| Compound | Case | Method | Remark | Result |
|---|---|---|---|---|
| SiO2(101) (α-cristobalite, 4.9 F/nm²) | etch step (*O)SiF3 + H(g) → *OH + SiF3(g) (H• breaking the last Si-O back bond, from the O side; once the site has reacted with 2 HF), A_cell = 1.63 nm² | r2SCAN+rVV10 | charges from the smooth valence density | Bader charge of the reacting Si atom at the transition state 2.97 e; Bader charge of the reacting O atom at the transition state -1.39 e; Bader charge of the reacting H atom at the transition state 0.11 e |
| low-density non-crystalline InGaZnO4 (mass density 5.53 g/cm³) | In atom (bonded to 5 O; to 6 O without the defect; 2.46 Å from the defect) at interstitial H (charge -1; as H on metal; nearest metals Ga at 1.6 Å, In at 2.5 Å, In at 2.5 Å, Zn at 2.6 Å and Ga at 2.6 Å) | DFT (r2SCAN) | not checked against measurements; a learned potential made the glass; usually not the lowest form at this charge; without the cell's charged background, about 0.2 eV higher per unit of positive charge; with the core hole its sign may differ | initial-state In 1s binding-energy shift (relative to its element's mean in the defect-free film) 0.26 eV; initial-state In 1s binding-energy shift (relative to the same atom without the defect) 0.12 eV |